First-principles data

Task: estimate the r²SCAN result for NiCoSi (space group Pnma, orthorhombic).
Answer: K0 210 GPa

Task: estimate the r2SCAN+rVV10 result for Sn4Pb2SrBa2 (space group C2/m, monoclinic).
Answer: ΔEf -0.7 eV atom⁻¹

Task: estimate the diffusion Monte Carlo on cohesion (with LDA's fixed nodes, against r2SCAN) result for boron suboxide (B6O) (space group R-3m, rhombohedral).
Answer: diffusion Monte Carlo correction to the cohesive energy -0.13 eV atom⁻¹

Q: What does r2SCAN+rVV10 give for RhSiSb (space group R-3m, rhombohedral)?
A: The average volume per atom is 18 Å3/atom.